DFT results

crystal; symmetry; case; functional; remark; formation energy [eV/atom]; expt.
SiGe; P-3m1; -; revPBE; -; 0.04; -
Al2AsSb; P-4m2; -; SCAN; doubtful: it includes the strain energy of another functional's geometry; -0.38; -
CSi11; P3m1; -; r²SCAN; -; 0.18; -
Ni3Pt; R-3m; -; PET-OMat-S (machine-learned potential); -; 0.02; -
In5GaN5Sb; P3m1; -; RPBE; -; 0.19; -
CuBr (copper bromide); -; freestanding sheet; PET-OMat-S (machine-learned potential); -; -0.36; -
CuRb2AsCl6; P-3m1; -; GGA-PBE; doubtful: it includes the strain energy of another functional's geometry; -1.15; -
Lu2Bi2AsCl; P3m1; -; LDA; doubtful: it includes the strain energy of another functional's geometry; -0.66; -
Li2SrCdSb2; Pmc21; -; GGA-PBEsol; -; -0.66; -
InGaAs2; Aem2; -; LDA; -; -0.26; -
CuAl2-type In2Cu; -; -; SevenNet-0 (machine-learned potential); -; 0.00; -
MnCrSb2O6; R3; -; PBE+U; -; -1.84; -
TiCrSe2 (titanium chromium selenide); P-3m1; -; GGA-PBEsol; doubtful: it includes the strain energy of another functional's geometry; -0.69; -
WMo3Se8 (tungsten molybdenum selenide); Pmm2; -; r2SCAN+rVV10; -; -0.72; -
ScTaO4 (scandium tantalum oxide); I-4m2; -; SevenNet-l3i5 (machine-learned potential); -; -3.18; -
GaAlWO6 (gallium aluminum tungsten oxide); P-42_1m; -; GGA-PBE; -; -2.24; -
Hf2WTiO8 (hafnium tungsten titanium oxide); Cmmm; -; GGA-PBEsol; doubtful: it includes the strain energy of another functional's geometry; -3.04; -
MgCdS2 (magnesium cadmium sulfide); I-42d; -; GGA-PBEsol; -; -1.02; -
GeZr3O8; C222; -; GGA-PBEsol; doubtful: it includes the strain energy of another functional's geometry; -3.02; -
CdS (cadmium sulfide); P6_3mc; -; r²SCAN; -; -0.83; CdS (hexagonal, P63mc): formation enthalpy -161.9 kJ/mol
InBN2; P3m1; -; GGA-PBEsol; -; 0.07; -
CoPt3Ni4Si8 (cobalt platinum nickel silicide); Pm; -; LDA; doubtful: it includes the strain energy of another functional's geometry; -0.64; -
ZrPtNi2Si4; Pm; -; GGA-PBEsol; -; -0.55; -
Na6O2ClBr; P4/mmm; -; PBE+D3(BJ); doubtful: it includes the strain energy of another functional's geometry; -1.55; -